Simulation summary

BaIn2O4 (P2_1/m, #11), conduction-band electrons by HSE06 with spin–orbit coupling -> thermoelectric power at 300 K and a carrier density of 1e+18 cm⁻³ -354 uV/K, thermoelectric power at 300 K and a carrier density of 1e+19 cm⁻³ -169 uV/K, thermoelectric power at 300 K and a carrier density of 1e+20 cm⁻³ -48 uV/K